Computed values

Fe2Rh8Zn2Sn3Pb (I4/mmm)
functional: DFT-HSE06
calculated E_gap: 0.00 eV

NbVNi6 (Pmm2)
functional: DFT-r2SCAN
calculated E_gap: 0.00 eV

AuAlS2 (C2/c), (001) surface plane, 8.8 Å thick film
functional: DFT-HSE06
calculated E_gap: 2.88 eV

V3Cr5 (P4/mmm), (110) surface plane, 8.1 Å thick film
functional: DFT-HSE06
calculated E_gap: 0.00 eV

K2GeI4 (Fmmm)
functional: GW (G₀W₀@r²SCAN)
calculated E_gap: 1.64 eV

IrRh2Pt (R-3m), (11-20) surface, 12.2 Å film
functional: mBEEF
calculated E_gap: 0.00 eV

SrNiCu2 (R3m)
functional: MS1
calculated E_gap: 0.00 eV

Ti2Pt2Se3STe4 (P1)
functional: rev-vdW-DF2
remark: doubtful: it relaxed to a cell whose proportions differ from the given one's by over 8%
calculated E_gap: 0.00 eV

Ga5ScN6 (Pmm2)
functional: BLYP
calculated E_gap: 2.19 eV

ZrAuAl (F-43m)
functional: DFT (LDA)
calculated E_gap: 0.46 eV

BaSrTe2 (R3m), (11-20) surface, 7.0 Å film
functional: DFT-PBEsol
calculated E_gap: 1.73 eV

IrAsTe (Pmn2_1)
functional: TM
remark: doubtful: the gap is so narrow that the bands may be crossed or inverted
calculated E_gap: 0.09 eV

Fe8Al2Si (C2/m), (001) surface plane, 10.6 Å thick film
functional: DFT-PBEsol
calculated E_gap: 0.00 eV

TaPtSe5 (Cmcm), isolated sheet, 2L
functional: DFT (LDA)
calculated E_gap: 0.00 eV

MgCd4S3Te2 (I-4m2), (100) surface plane, 4.3 Å thick film
functional: DFT-PBEsol
calculated E_gap: 1.57 eV

Li3AlGa2O6 (Cm)
functional: DFT-HSE06
calculated E_gap: 2.84 eV

Hg2Zn3Se4Te (R3m), (010) surface plane, 4.2 Å thick film
functional: DFT-HSE06
calculated E_gap: 2.48 eV

HgZnSeTe (Pmn21), (100) surface, 8.5 Å film
functional: DFT-HSE06
calculated E_gap: 1.89 eV

h-BN (P63/mmc)
functional: r²SCANh
calculated E_gap: 5.52 eV
experiment: band gap = 5.9 eV (hexagonal, direct)

IrRh2, (001)-oriented slab, around 11 angstroms thick, outermost iridium swapped out for platinum
functional: DFT-HSE06
calculated E_gap: 0.00 eV

Ba6O5F (C2/m), (010) surface plane, 11.6 Å thick film
functional: r²SCAN+D3(BJ)
calculated E_gap: 0.00 eV

NdRu2Ge2 (I4/mmm), (100) surface plane, 8.4 Å thick film
functional: DFT-PBEsol
remark: 4f levels left out
calculated E_gap: 0.00 eV

ZrPd2Ag (P4/mmm), (110) surface plane, 9.7 Å thick film
functional: HSE03
calculated E_gap: 0.00 eV

MgHgZn2S4 (R3m), (11-20) surface plane, 9.8 Å thick film
functional: DFT-HSE06
calculated E_gap: 2.71 eV

TiNb4Mo5 (P4/mmm), (110) surface, 4.5 Å film
functional: DFT-HSE06
calculated E_gap: 0.00 eV

AlGeSe (C2/m)
functional: DD-RSH-CAM
calculated E_gap: 1.60 eV

Ga2MnWO8 (Cmmm), (010) surface plane, 10.0 Å thick film
functional: DFT-HSE06
calculated E_gap: 1.98 eV

AcHO2 (P2_1/m), (100) surface plane, 13.0 Å thick film
functional: DFT-r2SCAN
calculated E_gap: 3.46 eV

Cd2HgO3 (Imm2), (010) surface plane, 5.4 Å thick film
functional: DFT-HSE06
calculated E_gap: 1.37 eV

VCo2Ga3 (P4/mmm)
functional: DFT-HSE06
calculated E_gap: 0.00 eV

PtSbAs (P2_13), (001) surface plane, 9.3 Å thick film
functional: rMS-RPBEl
calculated E_gap: 0.00 eV

GaBi2 (I4/mmm), (100) surface, 9.3 Å film
functional: DFT-PBEsol
calculated E_gap: 0.00 eV